DFT results

formula & symmetry & case & theory & remark & result \\
\hline
4Hb-tantalum disulfide & - & - & optB86b-vdW & - & density of states within about 0.4 eV of the Fermi energy 0.525 states/eV per atom \\
Lu1 Nb2 O8 Y1 & P-1, no. 2 & 2 + 2 superlattice & HSE & - & theoretical band gap 5.28 eV \\
Rb6 Se5 Te1 & P31m, no. 157 & - & WC & doubtful: it includes the strain energy of another functional's geometry & enthalpy of formation -1.01 eV per atom \\
Co1 Mn1 Ni1 Pd1 & R3m, no. 160 & 1 + 1 superlattice & PBEsol+DMFT & - & maximum dynamically screened moment of a d shell in the paramagnetic state 2.728 μB; largest instantaneous d-shell moment m$_{inst}$ 3.154 μB \\
Nb1 Ni1 Pt1 & Pmmm, no. 47 & 1 + 1 superlattice & HSE & doubtful: it includes the strain energy of another functional's geometry & enthalpy of formation -0.55 eV per atom \\
Mn2SSe2 & - & sheet, two layers, parallel, Se over Se & HSE12s & - & theoretical band gap 0.00 eV \\
In2 Ru4 Ta1 W1 & R-3m, no. 166 & 1 + 1 superlattice & HSE12s & - & mean atomic volume 15.4 Å³/atom \\
Co2 Fe2 Ni3 Pd3 & Pm, no. 6 & 1 + 1 superlattice & TM & doubtful: it includes the strain energy of another functional's geometry & enthalpy of formation 0.04 eV per atom \\
As1 Mo1 P1 & Pca2$_{1}$, no. 29 & 2 + 2 superlattice & PET-OMAD-S (machine-learned potential) & - & mean atomic volume 15.5 Å³/atom \\
CsRbZn2P2 & P-3m1 & - & SCAN+rVV10 & - & effective mass of electrons 0.39 m_0 \\
Cu4 Ge1 S2 Sn1 Te4 & Pmn2$_{1}$, no. 31 & 2 + 2 superlattice & HSE & - & enthalpy of formation -0.24 eV per atom \\
HfMn2As2 & I4/mmm & - & r²SCAN & - & theoretical band gap 0.00 eV \\